DFT results

Task: estimate the DFT-PBE result for a two-dimensional crystal of Pb2SSe (uniaxial strain of +2% in the sheet plane, transverse to the shortest primitive vector).
Answer: E_strain 1.301 meV atom⁻¹ and σ_2D (uniaxial, tensile positive) 0.413 N/m